Calculated properties

the gas-phase ligand exchange SiF4 + AlH(CH3)2 → SiHF3 + Al(CH3)2F | transition-state theory with Eckart tunneling on r²SCAN-D4//ωB97X-D3(BJ) (remark: not checked against measurements; overstated, as the saddle lies below the reactants) | log10 of the rate constant in cm³ molecule⁻¹ s⁻¹ (100 °C, high-pressure limit) -11.7 | log10 of the rate constant in cm³ molecule⁻¹ s⁻¹ (200 °C, high-pressure limit) -12.3 | log10 of the rate constant in cm³ molecule⁻¹ s⁻¹ (300 °C, high-pressure limit) -12.6 | log10 of the rate constant in cm³ molecule⁻¹ s⁻¹ (400 °C, high-pressure limit) -12.8
gas-phase ligand exchange Ir(acac)(cod) + Si2H6 → IrH(cod) + CH3C(O)CHC(CH3)OSiH2SiH3, acac: acetylacetonate, cod: 1,5-cyclooctadiene | transition-state theory with Eckart tunneling on PW6B95-D3(BJ)//ωB97X-D3(BJ) (remark: not checked against measurements) | log10 of the rate constant in cm³ molecule⁻¹ s⁻¹ (100 °C, high-pressure limit) -29.2 | log10 of the rate constant in cm³ molecule⁻¹ s⁻¹ (200 °C, high-pressure limit) -24.6 | log10 of the rate constant in cm³ molecule⁻¹ s⁻¹ (300 °C, high-pressure limit) -22.4 | log10 of the rate constant in cm³ molecule⁻¹ s⁻¹ (400 °C, high-pressure limit) -21.3
metathesis reaction HfF₄ + SiH₂Cl₂ → HfHF₃ + SiHCl₂F in the gas phase | transition-state theory with Eckart tunneling on ωB97M-V//ωB97X-D3(BJ) (remark: not checked against measurements) | log10 of the rate constant in cm³ molecule⁻¹ s⁻¹ (100 °C, high-pressure limit) -24.0 | log10 of the rate constant in cm³ molecule⁻¹ s⁻¹ (200 °C, high-pressure limit) -22.0 | log10 of the rate constant in cm³ molecule⁻¹ s⁻¹ (300 °C, high-pressure limit) -20.7 | log10 of the rate constant in cm³ molecule⁻¹ s⁻¹ (400 °C, high-pressure limit) -19.8
gas-phase reaction Al(CH3)3 + cyclo[NHSiH2NHSiH2] → Al(NHSiH2NHSiH2CH3)(CH3)2, second reactant: a molecular model of a silazane ring of two Si; surface modeled: silicon nitride | transition-state theory with Eckart tunneling on PBE0-D3(BJ)//ωB97X-D3(BJ) (remark: not checked against measurements; a structure keeps a stray imaginary mode; overstated, as the saddle lies below the reactants) | log10 of the rate constant in cm³ molecule⁻¹ s⁻¹ (100 °C, high-pressure limit) -10.8 | log10 of the rate constant in cm³ molecule⁻¹ s⁻¹ (200 °C, high-pressure limit) -11.7 | log10 of the rate constant in cm³ molecule⁻¹ s⁻¹ (300 °C, high-pressure limit) -12.3 | log10 of the rate constant in cm³ molecule⁻¹ s⁻¹ (400 °C, high-pressure limit) -12.7
the gas-phase oxidative addition Pt(CH3)2(CO)2 + H2 → PtH2(CH3)2(CO)2 | transition-state theory with Eckart tunneling on CCSD(T)//ωB97X-D3(BJ) (remark: the same calculation in ωB97M-V missed its lab check on rates; may be far slower at low pressure; its basis overbinds saddles with such heavy atoms, so the barrier is probably too low) | log10 of the rate constant in cm³ molecule⁻¹ s⁻¹ (100 °C, high-pressure limit) -27.7 | log10 of the rate constant in cm³ molecule⁻¹ s⁻¹ (200 °C, high-pressure limit) -24.5 | log10 of the rate constant in cm³ molecule⁻¹ s⁻¹ (300 °C, high-pressure limit) -22.3 | log10 of the rate constant in cm³ molecule⁻¹ s⁻¹ (400 °C, high-pressure limit) -20.8
gas-phase conversion of MoO₂Br₂ to MoO₂(SiCl₃)Br via silylation by SiHCl₃ with release of HBr | transition-state theory with Eckart tunneling on r²SCAN-D4//ωB97X-D3(BJ) (remark: not checked against measurements) | log10 of the rate constant in cm³ molecule⁻¹ s⁻¹ (100 °C, high-pressure limit) -37.8 | log10 of the rate constant in cm³ molecule⁻¹ s⁻¹ (200 °C, high-pressure limit) -32.8 | log10 of the rate constant in cm³ molecule⁻¹ s⁻¹ (300 °C, high-pressure limit) -29.6 | log10 of the rate constant in cm³ molecule⁻¹ s⁻¹ (400 °C, high-pressure limit) -27.3
gas-phase silylation reaction Nb(N(CH₃)₂)5 + SiH₄ → Nb(N(CH₃)₂)4(SiH₃) + HN(CH₃)₂ | transition-state theory with Eckart tunneling on PBE0-D3(BJ)//ωB97X-D3(BJ) (remark: not checked against measurements) | log10 of the rate constant in cm³ molecule⁻¹ s⁻¹ (100 °C, high-pressure limit) -28.9 | log10 of the rate constant in cm³ molecule⁻¹ s⁻¹ (200 °C, high-pressure limit) -25.8 | log10 of the rate constant in cm³ molecule⁻¹ s⁻¹ (300 °C, high-pressure limit) -23.6 | log10 of the rate constant in cm³ molecule⁻¹ s⁻¹ (400 °C, high-pressure limit) -22.1
bimolecular gas-phase abstraction step CH₃ + In(CH₃)₃ → CH₄ + In(CH₂)(CH₃)₂ | transition-state theory with Eckart tunneling on PBE0-D3(BJ)//ωB97X-D3(BJ) | log10 of the rate constant in cm³ molecule⁻¹ s⁻¹ (100 °C, high-pressure limit) -17.2 | log10 of the rate constant in cm³ molecule⁻¹ s⁻¹ (200 °C, high-pressure limit) -16.5 | log10 of the rate constant in cm³ molecule⁻¹ s⁻¹ (300 °C, high-pressure limit) -15.9 | log10 of the rate constant in cm³ molecule⁻¹ s⁻¹ (400 °C, high-pressure limit) -15.4
addition reaction OsO₄ + CH₄ → OsO₂(CH₃O)(OH) in the gas phase | transition-state theory with Eckart tunneling on CCSD(T)//ωB97X-D3(BJ) (remark: not checked against measurements; may be far slower at low pressure; its basis overbinds saddles with such heavy atoms, so the barrier is probably too low) | log10 of the rate constant in cm³ molecule⁻¹ s⁻¹ (100 °C, high-pressure limit) -36.7 | log10 of the rate constant in cm³ molecule⁻¹ s⁻¹ (200 °C, high-pressure limit) -31.6 | log10 of the rate constant in cm³ molecule⁻¹ s⁻¹ (300 °C, high-pressure limit) -28.2 | log10 of the rate constant in cm³ molecule⁻¹ s⁻¹ (400 °C, high-pressure limit) -25.7
gas-phase reaction Si(OCH3)3(CH2CH2CH3) + SiF(OSiH3)3 → SiF(OCH3)2(CH2CH2CH3) + Si(OCH3)(OSiH3)3, second reactant: a molecular model of a fluoride; surface modeled: silica | transition-state theory with Eckart tunneling on ωB97M-V//ωB97X-D3(BJ) (remark: not checked against measurements; part of the path wasn't followed, so the barrier may be higher) | log10 of the rate constant in cm³ molecule⁻¹ s⁻¹ (100 °C, high-pressure limit) -26.2 | log10 of the rate constant in cm³ molecule⁻¹ s⁻¹ (200 °C, high-pressure limit) -24.4 | log10 of the rate constant in cm³ molecule⁻¹ s⁻¹ (300 °C, high-pressure limit) -23.2 | log10 of the rate constant in cm³ molecule⁻¹ s⁻¹ (400 °C, high-pressure limit) -22.3
gas-phase abstraction Ru(C2H5)Cp(CO)2 + NH2 → Ru(C2H4)Cp(CO)2 + NH3 | transition-state theory with Eckart tunneling on ωB97M-V//ωB97X-D3(BJ) (remark: not checked against measurements) | log10 of the rate constant in cm³ molecule⁻¹ s⁻¹ (100 °C, high-pressure limit) -16.3 | log10 of the rate constant in cm³ molecule⁻¹ s⁻¹ (200 °C, high-pressure limit) -15.8 | log10 of the rate constant in cm³ molecule⁻¹ s⁻¹ (300 °C, high-pressure limit) -15.4 | log10 of the rate constant in cm³ molecule⁻¹ s⁻¹ (400 °C, high-pressure limit) -15.1
gas-phase abstraction Cu(acac)2 + H → Cu(CH3C(O)CHC(CH2)O)(acac) + H2, acac: acetylacetonate | transition-state theory with Eckart tunneling on PW6B95-D3(BJ)//ωB97X-D3(BJ) (remark: not checked against measurements) | log10 of the rate constant in cm³ molecule⁻¹ s⁻¹ (100 °C, high-pressure limit) -12.9 | log10 of the rate constant in cm³ molecule⁻¹ s⁻¹ (200 °C, high-pressure limit) -12.4 | log10 of the rate constant in cm³ molecule⁻¹ s⁻¹ (300 °C, high-pressure limit) -12.0 | log10 of the rate constant in cm³ molecule⁻¹ s⁻¹ (400 °C, high-pressure limit) -11.7
bimolecular gas-phase abstraction step CH₃ + Zn(CH₃)₂ → CH₄ + Zn(CH₂)(CH₃) | transition-state theory with Eckart tunneling on PW6B95-D3(BJ)//ωB97X-D3(BJ) | log10 of the rate constant in cm³ molecule⁻¹ s⁻¹ (100 °C, high-pressure limit) -17.4 | log10 of the rate constant in cm³ molecule⁻¹ s⁻¹ (200 °C, high-pressure limit) -16.4 | log10 of the rate constant in cm³ molecule⁻¹ s⁻¹ (300 °C, high-pressure limit) -15.7 | log10 of the rate constant in cm³ molecule⁻¹ s⁻¹ (400 °C, high-pressure limit) -15.1
the gas-phase reaction WF6 + Si(NH2)4 → W(NH2)F5 + SiF(NH2)3, second reactant: a molecular model of an amino group; surface modeled: silicon nitride | transition-state theory with Eckart tunneling on r²SCAN-D4//ωB97X-D3(BJ) (remark: not checked against measurements; part of the path wasn't followed, so the barrier may be higher) | log10 of the rate constant in cm³ molecule⁻¹ s⁻¹ (100 °C, high-pressure limit) -20.0 | log10 of the rate constant in cm³ molecule⁻¹ s⁻¹ (200 °C, high-pressure limit) -19.0 | log10 of the rate constant in cm³ molecule⁻¹ s⁻¹ (300 °C, high-pressure limit) -18.4 | log10 of the rate constant in cm³ molecule⁻¹ s⁻¹ (400 °C, high-pressure limit) -17.9
gas-phase reaction Ru(tmm)(CO)2 + Si(OH)3(Si(OH)3) → Ru(Si(OH)3)2(tmm)(CO)2, second reactant: a molecular model of an oxygen vacancy, which is an Si-Si bond; surface modeled: silica; tmm: trimethylenemethane | transition-state theory with Eckart tunneling on PBE0-D3(BJ)//ωB97X-D3(BJ) (remark: not checked against measurements; overstated, as the saddle lies below the reactants) | log10 of the rate constant in cm³ molecule⁻¹ s⁻¹ (100 °C, high-pressure limit) -13.5 | log10 of the rate constant in cm³ molecule⁻¹ s⁻¹ (200 °C, high-pressure limit) -14.2 | log10 of the rate constant in cm³ molecule⁻¹ s⁻¹ (300 °C, high-pressure limit) -14.7 | log10 of the rate constant in cm³ molecule⁻¹ s⁻¹ (400 °C, high-pressure limit) -15.0
gas-phase activation of NH₃ by Ir(acac)(CO) to give the oxidative-addition product IrH(acac)(NH₂)(CO), acac: acetylacetonate | transition-state theory with Eckart tunneling on r²SCAN-D4//ωB97X-D3(BJ) (remark: the same calculation in ωB97M-V missed its lab check on rates; in ωB97M-V at 300 °C it's limited by collisions, so only an upper bound; overstated, as the saddle lies below the reactants; may be far slower at low pressure; the pair may be trapped as a complex) | log10 of the rate constant in cm³ molecule⁻¹ s⁻¹ (100 °C, high-pressure limit) -9.3 | log10 of the rate constant in cm³ molecule⁻¹ s⁻¹ (200 °C, high-pressure limit) -9.2 | log10 of the rate constant in cm³ molecule⁻¹ s⁻¹ (300 °C, high-pressure limit) -9.2 | log10 of the rate constant in cm³ molecule⁻¹ s⁻¹ (400 °C, high-pressure limit) -9.1